DFT results

r²SCAN+U predicts that NpIn2TlCl6 (C2/m, No. 12) has an energy of formation of -1.55 eV/atom.
DFT (r2SCAN) predicts that IrSiS (P2_1, No. 4) has an energy of formation of -0.68 eV/atom.
r²SCAN+U gives V5P6O22 (P2_1/c, No. 14) an energy of formation of -2.51 eV/atom.
DFT (r2SCAN) gives Al8Pd3Sr3 (Immm, No. 71) an energy of formation of -0.53 eV/atom.
DFT (r2SCAN) gives Li2UZr2S6 (C2/m) an energy of formation of -1.76 eV/atom.
DFT (r2SCAN) predicts that Ir8ScLa3 (R3m, No. 160) has an energy of formation of -0.75 eV/atom.
r²SCAN+rVV10 gives AuK2Sb (Cmcm, No. 63) an energy of formation of -0.58 eV/atom.
DFT (r2SCAN) gives Ba2BiPaO6 (Fm-3m) an energy of formation of -2.91 eV/atom.
DFT (r2SCAN) gives UKRbO4 (I4mm, No. 107) an energy of formation of -2.84 eV/atom.
DFT (r2SCAN) gives SnPdBiO6 (P-31c, No. 163) an energy of formation of -1.07 eV/atom.
DFT (r2SCAN) gives Ba3Pt8Zn (R3m) an energy of formation of -0.69 eV/atom.
r²SCAN+U gives Fe6Mn2CaSr7O24 (Amm2, No. 38) an energy of formation of -2.30 eV/atom.
r²SCAN+rVV10 predicts that Au2Rb6I3Cl (C2/m, No. 12) has an energy of formation of -1.27 eV/atom.
DFT (r2SCAN) gives Y8As3NSe4 (R-3m, No. 166) an energy of formation of -1.91 eV/atom.
DFT (r2SCAN) predicts that Ga2Pt3Yb (P6/mmm, No. 191) has an energy of formation of -0.95 eV/atom.
DFT (r2SCAN) gives ZrLi2Se2S (Immm, No. 71) an energy of formation of -1.58 eV/atom.
r²SCAN+rVV10 predicts that Zr2MgNa2Te6 (C2/m, No. 12) has an energy of formation of -1.07 eV/atom.
DFT (r2SCAN) gives Mg2Al3B10 (P6/mmm) an energy of formation of -0.16 eV/atom.
DFT (r2SCAN) gives Sn2Pd3Y (P6_3/mmc, No. 194) an energy of formation of -0.77 eV/atom.
DFT (r2SCAN) gives Ru12La11C18 (I-43m, No. 217) an energy of formation of -0.32 eV/atom.
r²SCAN+U gives BaNdCuO5B (P4bm, No. 100) an energy of formation of -2.79 eV/atom.
r²SCAN+rVV10 gives C16H20CuN4O6 (P-1, No. 2) an energy of formation of -0.33 eV/atom.
r²SCAN+rVV10 predicts that C10H13ClN2O3S (P2_1, No. 4) has an energy of formation of -0.29 eV/atom.
r²SCAN+rVV10 predicts that PbCaRb2Cl6 (P2_1/c, No. 14) has an energy of formation of -2.21 eV/atom.